DFT results

GeO2 (Fd-3m, no. 227); r2SCAN meta-GGA; shear modulus 93 GPa; Young's modulus 227 GPa; vs experiment: GeO2 (amorphous, glass): Young's modulus 43.3 GPa; GeO2 (amorphous, vitreous): shear modulus 18.9 GPa (77 K)